Q: What does HSE06 give for C18H30O2 [P-1]?
A: The calculated smallest direct band-gap energy Eg,dir is 4.52 eV and the calculated E_gap with SO coupling is 4.40 eV.